Formula  Symmetry  Case  Functional  Remark  Result
Ru  Fm-3m  in shear on (001) along [110], other stresses relaxed  r2SCAN meta-GGA  past the first instability in r2SCAN  stiffness of the softest long-wavelength acoustic wave (at 7% shear strain) 103.0 GPa; stiffness of the softest long-wavelength acoustic wave (at 14% shear strain) 83.4 GPa; stiffness of the softest long-wavelength acoustic wave (at 21% shear strain) 10.9 GPa
zinc monoxide  P6₃mc  wurtzite-type, uniaxial deformation normal to (112̄0) without Poisson relaxation  r2SCAN meta-GGA  -  stiffness of the softest long-wavelength acoustic wave (at 12% tensile strain) 38.9 GPa; stiffness of the softest long-wavelength acoustic wave (at 18% tensile strain) 29.1 GPa
titanium aluminum carbide (Ti₂AlC)  P6₃/mmc  MAX structure, stretched along [21̄1̄0] with every other stress component held at zero  r2SCAN meta-GGA  -  stiffness of the softest long-wavelength acoustic wave (at 20% tensile strain) 5.5 GPa
ruthenium monosilicide  Pm3̄m  tensile axis ∥ [211], all other σ_ij = 0  r2SCAN meta-GGA  -  stiffness of the softest long-wavelength acoustic wave (at 5% tensile strain) 72.4 GPa